DFT results

tetragonal double perovskite barium holmium tantalate, (110) slab by r2SCAN => γ_surf 1.15 J/m²